Relaxed structures from a DFT study of a free-standing 0.8 nm thick (010) film of Ru2Si (Pnma); 4 atomic layers

They can include metastable forms, forms that only their symmetry keeps from distorting, and reference structures, such as a clean host or a free molecule. Many lattices were held, and may come from another functional.

A film (16 Ru and 8 Si atoms), relaxed in PBEsol:
24
Lattice="5.2693 0 0 0 7.3983 0 0 0 21" pbc="T T F"
Ru 0.937 0.602 7.525
Si 3.648 0.632 7.493
Si 1.013 3.067 7.493
Ru 3.572 3.097 7.525
Ru 0.063 5.301 7.618
Ru 2.697 5.796 7.618
Ru 1.772 4.176 9.486
Si 4.191 4.383 9.48
Si 1.556 6.715 9.48
Ru 4.406 6.921 9.486
Ru 2.568 1.582 9.557
Ru 5.203 2.117 9.557
Ru 0.067 5.281 11.443
Ru 2.701 5.817 11.443
Ru 0.863 0.477 11.514
Si 3.713 0.684 11.52
Si 1.078 3.016 11.52
Ru 3.498 3.222 11.514
Ru 2.572 1.602 13.382
Ru 5.207 2.097 13.382
Ru 1.697 4.301 13.475
Si 4.256 4.331 13.507
Si 1.621 6.767 13.507
Ru 4.332 6.796 13.475

A film (16 Ru and 8 Si atoms), relaxed in r2SCAN:
24
Lattice="5.2693 0 0 0 7.3983 0 0 0 21" pbc="T T F"
Ru 0.929 0.641 7.491
Si 3.654 0.601 7.477
Si 1.019 3.098 7.477
Ru 3.564 3.058 7.491
Ru 0.036 5.299 7.585
Ru 2.671 5.799 7.585
Ru 2.584 1.575 9.55
Ru 5.219 2.124 9.55
Ru 1.774 4.195 9.48
Si 4.189 4.36 9.464
Si 1.554 6.738 9.464
Ru 4.409 6.902 9.48
Ru 0.861 0.496 11.52
Si 3.715 0.661 11.536
Si 1.081 3.038 11.536
Ru 3.495 3.203 11.52
Ru 0.051 5.274 11.45
Ru 2.685 5.823 11.45
Ru 2.599 1.6 13.415
Ru 5.233 2.1 13.415
Ru 1.706 4.34 13.509
Si 4.25 4.301 13.523
Si 1.615 6.797 13.523
Ru 4.34 6.758 13.509
